Simulation summary

r2SCAN run on Sr₂Pd₄Zn₃Al (P4̄m2, tetragonal) finished: electron occupation of the 4d subshell per palladium atom = 9.6, occupied Pd 4d band center relative to the Fermi level = -3.22 eV, electron occupation of the 3d subshell per zinc atom = 10, occupied Zn 3d band center relative to the Fermi level = -7.33 eV, electron occupation of the 3p subshell per aluminum atom = 2.4, occupied Al 3p band center relative to the Fermi level = -2.87 eV
r2SCAN run on Y5S7 (C2/m) finished: stiffness matrix element C11 = 132 GPa, stiffness matrix element C12 = 53.5 GPa, stiffness matrix element C13 = 59.1 GPa, stiffness matrix element C22 = 159 GPa, stiffness matrix element C23 = 44.3 GPa, stiffness matrix element C33 = 133 GPa
r2SCAN run on Ag₆Au₅ (C2/m, monoclinic) finished: ratio of absorption cross-section to particle volume for a small sphere suspended in water at wavelengths of 400 to 700 nm = 34 μm²/μm³, ratio of absorption cross-section to particle volume for a small sphere suspended in water at wavelengths of 700 to 1350 nm = 2.2 μm²/μm³
r2SCAN+rVV10 run on BaPd₂Se₄ (P2₁/m, monoclinic) finished: volume per atom = 25.0 Å3/atom
r2SCAN run on SrCaSn₃ (Cmcm, orthorhombic) finished: minimum Sn–Sn interatomic distance = 2.84 Å, shortest Ca–Sn bond length = 3.24 Å, shortest Sr–Sn bond length = 3.59 Å
r2SCAN run on Y5Au4Ga (P4/mmm) finished: ħω_p (intraband, unscreened) = 4.37 eV, minimum unscreened plasma energy over polarizations = 3.56 eV, ħω of the lowest plasmon = 12.34 eV, −ε1/ε2 at 633 nm = 0.30, absorptance averaged over the solar spectrum in the opaque limit = 40 %, visible transmittance T_vis at a film thickness of 10 nm = 38 %
r2SCAN shifted to the HSE06 gap run on Sr6PuO8 (Fm-3m) finished: long-wavelength index of refraction = 1.76, high-frequency dielectric constant = 3.09, RI at 589 nm = 1.78, νd = 48, direct absorption onset at α = 1 μm⁻¹ = 4.16 eV, calculated absorption threshold measured from the band-gap energy = 0.53 eV
r2SCAN run on MnRu₅Ga₄ (P4/mmm, tetragonal) finished: electron occupation of the 3d subshell per manganese atom = 5.5, occupied Mn 3d band center relative to the Fermi level = -2.91 eV, electron occupation of the 4d subshell per ruthenium atom = 7.5, occupied Ru 4d band center relative to the Fermi level = -2.30 eV, electron occupation of the 4s subshell per gallium atom = 1.0, occupied Ga 4s band center relative to the Fermi level = -7.52 eV
r2SCAN run on TiPd6Tl (P4/mmm) finished: mean net atomic charge of Ti from Bader analysis = 1.61 e, mean net atomic charge of Pd from Bader analysis = -0.34 e, mean net atomic charge of Tl from Bader analysis = 0.43 e
r2SCAN run on ZrTi₂Ni₄P₄ (Pm, monoclinic) finished: Zr 4d projected DOS at the Fermi level (states/eV per Zr atom) = 0.27, Ti 3d projected DOS at the Fermi level (states/eV per Ti atom) = 0.43, Ni 3d projected DOS at the Fermi level (states/eV per Ni atom) = 0.19, P 3p projected DOS at the Fermi level (states/eV per P atom) = 0.066
r2SCAN+rVV10 run on GdCI (C2/m) finished: electron occupation of the 5d subshell per gadolinium atom = 2.0, electron occupation of the 4f subshell per gadolinium atom = 7.1, occupied Gd 4f band center relative to the Fermi level = -5.43 eV, electron occupation of the 2p subshell per carbon atom = 3.1, electron occupation of the 5p subshell per iodine atom = 5.2, occupied I 5p band center relative to the Fermi level = -3.48 eV
r2SCAN run on Sc4Ga2O (P21/m) finished: imaginary dielectric function ε2 (interband only) at 0.5 eV = 37, imaginary dielectric function ε2 (interband only) at 0.75 eV = 33, imaginary dielectric function ε2 (interband only) at 1 eV = 36, imaginary dielectric function ε2 (interband only) at 1.25 eV = 30, imaginary dielectric function ε2 (interband only) at 1.5 eV = 25, imaginary dielectric function ε2 (interband only) at 2 eV = 14
r2SCAN run on Ni₁₂GeSb₃ (P4/mmm, tetragonal) finished: DOS(EF) (with SOC) = 0.77 per eV per atom
r2SCAN+rVV10 run on Ge2BrF4 (C2) finished: volume per atom = 18.3 Å3/atom
r2SCAN+U run on Sr3CaMn2Ti2O12 (Cmm2) finished: me* (DOS) = 1.6 mₑ, electron effective density of states (Nc) at 300 K = 4.9e+19 cm⁻³, energy distance to the next-lowest conduction band with the same spin orientation = 0.00 eV, opposite-spin CB edge relative to the overall CB minimum = 0.02 eV, effective mass of holes = 1.8 mₑ, mh* (DOS) = 3.5 mₑ
r2SCAN run on AmZn5 (P6/mmm) finished: ratio of absorption cross-section to particle volume for a small sphere suspended in water at wavelengths of 400 to 700 nm = 12 μm²/μm³, ratio of absorption cross-section to particle volume for a small sphere suspended in water at wavelengths of 700 to 1350 nm = 5.2 μm²/μm³
r2SCAN+U run on RbCr2F7 (P2/m) finished: energy offset ΔE to the next same-spin valence band = 0.00 eV
r2SCAN run on La₃Pd₃Zn (Cmcm, orthorhombic) finished: La 5d projected DOS at the Fermi level (states/eV per La atom) = 1.04, La 4f projected DOS at the Fermi level (states/eV per La atom) = 0.11, Pd 4d projected DOS at the Fermi level (states/eV per Pd atom) = 0.17, Zn 3d projected DOS at the Fermi level (states/eV per Zn atom) = 0.008
r2SCAN + spin-orbit coupling run on V12CrSi3 (Pmmm) finished: orbital moment μL of Cr for b-axis magnetisation = -0.013 Bohr magnetons, local orbital moment on Cr for spin quantisation along the c axis = -0.012 Bohr magnetons
r2SCAN+rVV10 run on Na₂BaTiSe₄ (I4̄2m, tetragonal) finished: shortest Ti–Se bond length = 2.39 Å, shortest Na–Se bond length = 2.81 Å, shortest Ba–Se bond length = 3.42 Å
r2SCAN run on CuHg₃S₄ (Pmn2₁, orthorhombic) finished: N(EF) = 0.44 per eV per atom
r2SCAN run on Sr₃PdCu₃ (C2/m, monoclinic) finished: ΔHf = -0.18 eV per atom
r2SCAN run on B2 iron rhodium (Pm3̄m, cubic) finished: ħω_p (intraband, unscreened) = 5.63 eV, ħω of the lowest plasmon = 8.62 eV, absorptance averaged over the solar spectrum in the opaque limit = 41 %, visible transmittance T_vis at a film thickness of 10 nm = 15 %, average interband ε₂ between 800 and 2500 nm = 19
r2SCAN run on Zr₅ZnGe₃ (P6₃/mcm, hexagonal) finished: average interband ε₂ between 800 and 2500 nm = 25
HSE06 run on C16H14Br2N2 (P21/c) finished: calculated band gap = 4.05 eV
r2SCAN+rVV10 run on La₂AgSb (P4/mmm, tetragonal) finished: lightness (L*) = 71, CIELAB a* (+ red, − green) = 1, colour coordinate b* = 1, C*ab = 1
HSE06 run on Sr₂Cu₂O₅ (Pbam, orthorhombic) finished: calculated band gap = 0.28 eV
r2SCAN run on RuPO4 (Cmcm) finished: first-order pressure coefficient of the electronic gap = -3.1 meV/GPa, calculated slope of Eg versus the natural logarithm of volume = 0.38 eV, calculated change in the smallest direct energy gap per unit volumetric strain = -0.62 eV, logarithmic volume derivative of the magnetic moment = 0.29, bulk modulus (K) = 124 GPa
r2SCAN+rVV10 run on (NH₄)₄(H₆TeO₆)₂(P₄O₁₂)·2H₂O (P1̄, triclinic) finished: principal EFG component Vzz at the Te site = -3.27 ×10²¹ V/m², (Vxx − Vyy)/Vzz at the Te site = 0.51
r2SCAN shifted to the HSE06 gap run on delafossite YCuO₂ (R3̄m, rhombohedral) finished: ordinary index no at 589 nm (E ⊥ c) = 2.19, nc(589 nm) = 2.01
HSE06 run on SiPBr (Pmn2₁, orthorhombic) finished: calculated band gap = 2.86 eV
r2SCAN run on ScRhIn (P6̄2m, hexagonal) finished: imaginary dielectric function ε2 (interband only) at 0.5 eV = 88, imaginary dielectric function ε2 (interband only) at 0.75 eV = 32, imaginary dielectric function ε2 (interband only) at 1 eV = 23, imaginary dielectric function ε2 (interband only) at 1.25 eV = 20, imaginary dielectric function ε2 (interband only) at 1.5 eV = 15, imaginary dielectric function ε2 (interband only) at 2 eV = 17